beta-Ga₂O₃ (C2/m), Cd dopant on a Ga site, charge 0, spin 1/2, on the Ga site with 6 O at a mean 2.00 Å, about C1 symmetry, nucleus: Cd with 6 O at 2.11 to 2.26 Å, part of the defect, 2.17 Å from the atom with the most spin by HSE06 (remark: the isotropic part lacks core polarization) → principal ¹¹¹Cd hyperfine value (smallest in size) 323 MHz, principal ¹¹¹Cd hyperfine value (middle in size) 481 MHz, principal ¹¹¹Cd hyperfine value (largest in size) 500 MHz